Calculated properties

r²SCAN+rVV10 run on AlPdTe₄ (space group C2/m) finished: cell volume per atom = 26 A^3/atom